Computed values

Q: What does revTPSS give for barium cadmium aluminum silicide (BaCdAlSi2) (space group P3m1)?
A: The N(E) within ~0.2 eV of E_F is 0.454 states/eV per atom.